Calculated properties

According to DFT (r2SCAN), La<sub>3</sub>Rh<sub>2</sub>Si<sub>4</sub> (space group C2/m) has an electrons per atom (filled shells, Si 3p) of 2.8 and a band centre from the Fermi level (filled shells, Si 3p) of -2.88 eV. At the DFT (r2SCAN) level, Sr<sub>2</sub>CaAg (space group Pnma) shows an electrons per atom (filled shells, Ag 4d) of 9.9 and a band centre from the Fermi level (filled shells, Ag 4d) of -5.06 eV.